DFT results

V2Ir9Pt (space group P4/mmm) by r2SCAN → CIE 1976 lightness 87, color coordinate a* 1, CIE b* -1, C* 1
CaRh4Si2 (space group P42/mnm) by r2SCAN → formation energy -0.78 eV/atom
Ba2AgAlS4 (space group P21/c) by r2SCAN+rVV10 → formation energy -1.74 eV/atom
SrNi3Zn2 (space group P6/mmm) by r2SCAN → elastic stiffness constant C11 160 GPa, elastic stiffness constant C12 59.1 GPa, elastic stiffness constant C13 79.7 GPa, elastic stiffness constant C33 202 GPa, elastic stiffness constant C44 58.9 GPa
La4GaSi3 (space group Pmm2) by r2SCAN → shortest Si–Si bond length 2.52 Å, shortest Ga–Si distance 2.55 Å, shortest La–Ga distance 3.18 Å, shortest La–Si distance 3.18 Å
La7BiBr12 (space group R-3m) by r2SCAN+rVV10 → real permittivity ε′ at 633 nm 2.8, imaginary dielectric function ε2(633 nm) 2.6
Y6AuSe3S2 (space group C2/m) by r2SCAN → reflectivity (450 nm) 28 %, reflectivity (550 nm) 44 %, reflectivity (633 nm) 54 %, reflectivity (650 nm) 54 %
chalcopyrite cadmium tin phosphide by r2SCAN+rVV10 → K0 68 GPa
Li4Y3NpTe8 (space group R-3m) by r2SCAN+rVV10 shifted to the HSE06 gap → computed absorption threshold measured from the band-gap energy 0.33 eV, direct absorption onset at α = 10 μm⁻¹ 2.48 eV, α at 589 nm (direct transitions only) 6.5 per μm, ideal PCE at 0.5 μm absorber thickness (direct transitions only) 25.7 %
BaSr2Y2Cu2PtO10 (space group Cm) by r2SCAN → b-axis hole effective mass 3.2 m_e, effective mass of holes at 6° to the a-axis 5.6 m_e, mh* (6° from c*) 48 m_e
BaSr4Nb5O15 (space group P4/mmm) by r2SCAN → shortest Nb–O distance 2.01 Å, shortest Sr–O distance 2.82 Å, shortest Ba–O distance 2.86 Å
CaRhAlSi2 (space group I-4m2) by r2SCAN → Drude plasma energy ħΩ_p 4.11 eV, vF,rms 6.68 ×10⁵ m/s, product of resistivity and mean free path 20.3 ×10⁻¹⁶ Ω m², ħω_p,min 3.31 eV, maximum plasma energy ħω_p 4.46 eV, resistivity × MFP along the best axis 17.5 ×10⁻¹⁶ Ω m²
Sc5Co2Au (space group I4/mcm) by r2SCAN → DOS(EF) 0.63 per eV per atom
Ca3TaO6 (space group C2/m) by r2SCAN → formation energy -3.03 eV/atom
Y2FeCo (space group R3m) by r2SCAN+rVV10 → 4d orbital population per Y atom (occupied states) 2.0, DOS-weighted average of E − EF over occupied Y 4d states -1.67 eV, 3d orbital population per Fe atom (occupied states) 6.9, DOS-weighted average of E − EF over occupied Fe 3d states -2.27 eV, 3d orbital population per Co atom (occupied states) 7.9, DOS-weighted average of E − EF over occupied Co 3d states -2.13 eV
MnNi12Sb3 (space group P4/mmm) by r2SCAN → shortest Mn–Ni distance 2.51 Å, shortest Ni–Ni bond length 2.51 Å, shortest Ni–Sb distance 2.59 Å